Calculated properties

[rev-vdW-DF2] single Ru atom adsorbed on a suspended 2H-MoTe2 monolayer: most stable charge with Fermi level in mid gap = 0.00 e
[hybrid DFT (HSE06)] P_B in free-standing monolayer h-BN: most stable charge with Fermi level in mid gap = 0.00 e, highest stable charge = 1 e, lowest stable charge = 0.00 e
[dielectric-dependent range-separated hybrid r2SCAN] Au_Se in free-standing monolayer 2H-WSe2: most stable charge with Fermi level in mid gap = 0.00 e, highest stable charge = 1 e, lowest stable charge = -1 e
[rev-vdW-DF2] free-standing puckered GeS ML with In at one Ge site: most stable charge with Fermi level in mid gap = -1 e
[r2SCAN+rVV10] Sn_S in free-standing monolayer 2H-WS2: most stable charge with Fermi level in mid gap = 0.00 e
[dielectric-dependent range-separated hybrid r2SCAN] As_S in free-standing monolayer 2H-MoS2: most stable charge with Fermi level in mid gap = -1 e, highest stable charge = 1 e, lowest stable charge = -1 e
[r2SCAN+rVV10] selenium substituting for tungsten in a free-standing 2H Janus WSSe single layer: most stable charge with Fermi level in mid gap = 0.00 e
[r2SCAN+rVV10] Ge on Sn's site in free-standing monolayer SnSe (puckered): most stable charge with Fermi level in mid gap = 0.00 e
[hybrid DFT (HSE06)] F adsorbed on free-standing monolayer 1T-ZrSe2: most stable charge with Fermi level in mid gap = -1 e, highest stable charge = 0.00 e, lowest stable charge = -1 e
[rev-vdW-DF2] vacancy of P beside a vacancy of P across the layer in free-standing monolayer phosphorene: most stable charge with Fermi level in mid gap = 0.00 e
[dielectric-dependent range-separated hybrid r2SCAN] O adsorbed on free-standing monolayer 1T-SnS2: most stable charge with Fermi level in mid gap = 0.00 e, highest stable charge = 2 e, lowest stable charge = 0.00 e
[dielectric-dependent range-separated hybrid r2SCAN] O2 occupying one selenium site in suspended monolayer InSe (remark: a charge is only barely stable): most stable charge with Fermi level in mid gap = 0.00 e, highest stable charge = 1 e, lowest stable charge = -2 e